Compound, System, Method, Remark, Final-state Zr–O bond length (new bond) [Å], Final-state Cl–Ga bond length (new bond) [Å]
pristine amorphous InGaZnO₄, "reaction ZrCl4 → ZrCl3* + Cl* (dissociative adsorption), simulation cell of area 1.16 nm²", r2SCAN+rVV10, one patch of a glass that a learned potential made, 1.99, 2.40